Computed values

Q: What does rev-vdW-DF2 give for O-precovered Rh(111) (11.9 O per nm²) with adsorbed NH2 (surface cell area 1.01 nm²)?
A: The shortest bond from adsorbate N to surface Rh is 2.04 Å and the N-H bond length within the adsorbate is 1.03 Å.